| Crystal | Symmetry | System | Method | Remark | Result | measured |
|---|---|---|---|---|---|---|
| VPt2 | I4/mmm | - | PBEsol+DMFT | - | calculated E_gap 0.00 eV | - |
| ZnSr2S2F2 | #115 | - | evGW@r2SCAN | - | calculated direct band gap 5.000 eV | - |
| AlAg2Sr | #166 | - | optB88-vdW | - | ΔEf -0.29 eV atom⁻¹ | - |
| ordered Cd0.2Zn0.8Te | #156 | +2% (0001) biaxial strain | r2SCAN | - | atomic volume 30.7 Å³ per atom | - |
| Al4Ba | #139 | - | LDA | - | mean density of states in a window of roughly ±0.2 eV centred on EF 0.276 states/eV per atom | - |
| ordered Sn0.25Si0.75O2 | #65 | - | r2SCAN | - | minimum optical phonon frequency ω_min at the Γ point (imaginary modes negative) 190.9 1/cm; Tr(κL)/3 at 300 K 23.70 W/m·K; mean κ_lat of the monoisotopic crystal at T = 300 K 24.35 W/m·K | - |
| Cu3WMo2Ti3Hf3 | #44 | - | r2SCAN+rVV10+SOC | doubtful: it includes the strain energy of another functional's geometry | mixing energy relative to HfTiMoCu and HfTiWCu in the F-43m structure -1.611 meV/atom | - |
| ordered CdS0.75Se0.125Te0.125 | #160 | - | PET-OMat-S (machine-learned potential) | - | ΔEf -0.60 eV atom⁻¹ | - |
| PbSn8Ge | #83 | - | MACE-MPA-0 (machine-learned potential) | doubtful: it relaxed to a cell whose proportions differ from the given one's by over 8% | Hill-averaged shear modulus GH 4.99 GPa; aggregate Young's modulus Y (VRH) 14.49 GPa; maximum zone-centre phonon frequency ω_max of the modelled cell 100.7 1/cm; ν (Hill average) 0.452; isotropic aggregate VP 2.767 km/s; aggregate shear-wave velocity VS 0.816 km/s | - |
| Zr3Au | P4/mmm | - | MS-PBEl | - | calculated E_gap 0.00 eV | Zr3Au (Pm-3n): band gap = 0 eV (a metal, no gap) |
| ZnBeSeTe | #156 | - | LDA | - | atomic volume 21.4 Å³ per atom | - |
| MgHg3Se2Te2 | Cmm2 | - | LDA | doubtful: the gap is so narrow that the bands may be crossed or inverted | calculated direct band gap 0.024 eV | - |
| PtMo2Ti3 | #123 | at a pressure of 2 GPa | PBEsol | without LO-TO splitting | ω_max(Γ) 302 1/cm | - |
| Bi2Y2GdLa | #12 | - | TM | - | mean density of states in a window of roughly ±0.4 eV centred on EF 0.934 states/eV per atom; spin polarisation of the electronic states near the Fermi level -8.11 %; max. atomic spin moment ms 6.968 μ_B | - |
| InZnAgTi | #35 | - | PBEsol | - | mean density of states in a window of roughly ±0.4 eV centred on EF 0.582 states/eV per atom | - |
| GaInMnTe4 | #82 | - | r2SCAN | not the ground state | calculated E_gap 0.93 eV | - |
| NbWSiC3 | P3m1 | +1.6% biaxial strain in the (10-10) plane, other dimensions held | LDA | - | mean density of states in a window of roughly ±0.2 eV centred on EF 0.462 states/eV per atom; strain energy 11.07 meV/atom; mean in-plane stress σ∥ (positive = tensile) 8.607 GPa | - |
| ordered InSi0.5Ge0.5O3 | #157 | - | PBEsol | - | isotropic aggregate VP 5.950 km/s; aggregate shear-wave velocity VS 3.109 km/s; Debye temperature from elastic constants 428.2 K | - |
| ScSeH | #187 | - | RPA@r2SCAN | - | ΔEf -1.39 eV atom⁻¹ | - |
| GaAgSSe | #160 | - | r2SCAN+D4 | - | mean density of states in a window of roughly ±0.2 eV centred on EF 0.465 states/eV per atom | - |
| Sn4HgS5 | #166 | - | LDA (VWN) | - | calculated E_gap 0.00 eV | - |
| niobium arsenide | #109 | -2.4% (100) biaxial strain | PBEsol | - | strain energy 16.19 meV/atom; mean in-plane stress σ∥ (positive = tensile) -6.413 GPa | - |
| zirconium fluoride | #43 | - | HSE06+BSE | - | ground-state direct-exciton binding energy 3.805 eV; excitation energy of the lowest-lying bright excitonic state 6.516 eV; real part of the complex refractive index at 589 nm with excitonic effects 1.540 | ZrF4 (phase not stated): refractive index = 1.59 (monoclinic) |
| Nb3HfP2 | #107 | - | PBEsol | - | mean density of states in a window of roughly ±0.2 eV centred on EF 0.576 states/eV per atom; single-crystal elastic constant C11 215.6 GPa; single-crystal elastic constant C12 220.7 GPa; single-crystal elastic constant C13 127.6 GPa; single-crystal elastic constant C33 389.2 GPa; single-crystal elastic constant C44 83.95 GPa | - |
| ordered PbTi0.5Zr0.5O3 | #99 | - | HSE06 | - | calculated direct band gap 3.545 eV | - |
| CaLaPd2As2 | P-3m1 | - | optB88-vdW | - | atomic volume 22.4 Å³ per atom | - |
| ordered Cd0.5Mg0.5S0.25Te0.5Se0.25 | #38 | - | r2SCAN | - | average distance from Te to its 4 nearest neighbors 2.785 Å | - |
| Al3CoTi2 | #123 | - | SOGGA | - | atomic volume 14.2 Å³ per atom | - |
| ordered NaAgBr1.5I0.5 | #5 | - | TASK | - | me* 0.46 m0 | - |
| AlRbPH | #186 | +1.5% (0001) biaxial strain | PBEsol | - | minimum optical phonon frequency ω_min at the Γ point (imaginary modes negative) 62.42 1/cm | - |
| TaGaSeCl4 | C2 | - | GLLB-SC | - | calculated E_gap 2.56 eV | - |
| ZrLi4S4 | #121 | - | PBEsol+SOC | - | atomic volume 21.4 Å³ per atom | - |